First-principles data

r2SCAN run on vlodavetsite (Ca2Al(SO4)2ClF2·4H2O), (100) facet, top layer 2 H (out of O2H2), then O, 2 O (out of O2H2) and 2 H, from the bulk band edges finished: VBM depth below vacuum = 7.73 eV
r2SCAN run on MgAl2O4 (Cmcm), (130) surface, ending in MgO over 2 O, from the bulk band edges finished: VBM depth below vacuum = 5.85 eV
HSE06 run on Sr3ScSb3(010) (P21/c), top layer Sb, then Sr, half a layer of Sr, half a layer of Sr and ScSb2, from the bulk band edges finished: VBM depth below vacuum = 4.10 eV
HSE06 run on Na2Ni(SeO4)2·2H2O(001) (P-1), top layer O2H, then H, from the bulk band edges finished: VBM depth below vacuum = 8.32 eV
r2SCAN run on Y3AlO6(11-20) (R-3), top layer half a layer of O, then O and 2 Y, from the bulk band edges finished: VBM depth below vacuum = 5.54 eV
HSE06 run on SrSnSiS4(001) (P21/m), top layer Sn, then S, from the bulk band edges finished: VBM depth below vacuum = 6.36 eV
HSE06 run on wolframite-type ScNbO4(011), top layer O, then Sc, from the bulk band edges finished: VBM depth below vacuum = 7.05 eV
HSE06 run on TlF(201) (Pbcm), top layer Tl, then F, Tl and F, from the bulk band edges finished: VBM depth below vacuum = 6.14 eV
HSE06 run on Al5O3N3(010) (Pmm2), top layer AlN, then AlN and O, from the bulk band edges finished: VBM depth below vacuum = 6.84 eV
r2SCAN run on HgZn2S3(100) (Fdd2), top layer S, then HgZn2S, from the bulk band edges finished: VBM depth below vacuum = 6.09 eV
r2SCAN+rVV10 run on zinc blende MgSe(100), top layer half a layer of Mg, then Se, from the bulk band edges finished: VBM depth below vacuum = 5.89 eV
r2SCAN+rVV10 run on Ca2SnSe3(011) (Immm), top layer half a layer of Sn, then Se, from the bulk band edges finished: VBM depth below vacuum = 4.51 eV